one Al atom on defect-free freestanding single-layer 1H-MoS₂, where it lands by r2SCAN+rVV10 (remark: this method missed its lab check) → out-of-plane distance from the centre plane of the sheet 3.29 Å
one Co atom on free-standing graphene with a divacancy whose 4 rim atoms each carry one H, at the transition state for passing through by r2SCAN+rVV10 → out-of-plane distance from the centre plane of the sheet 0.39 Å, Bader effective charge of Co, positive for electron loss 0.62 e, Hirshfeld-partitioned spin magnetization on Co 0.51 Bohr magnetons, total spin magnetic moment 1 Bohr magnetons, minimum Co–H separation 1.48 Å, minimum Co–C separation 1.87 Å
one W atom on free-standing monolayer 1H-WS2 with a vacancy of one W and all its six S neighbours, where it lands by r2SCAN+rVV10 (remark: this method missed its lab check) → out-of-plane distance from the centre plane of the sheet 0.38 Å
Ag adatom on free-standing graphene with a F-passivated six-atom pore (one ring missing), one F on each of the 6 rim atoms, at the transition state for passing through by r2SCAN+rVV10 → out-of-plane distance from the centre plane of the sheet 0.04 Å, Bader effective charge of Ag, positive for electron loss 0.75 e, Hirshfeld-partitioned spin magnetization on Ag 0.00 Bohr magnetons, total spin magnetic moment 0 Bohr magnetons, minimum Ag–C separation 2.13 Å, deformation energy of the sheet 4.00 eV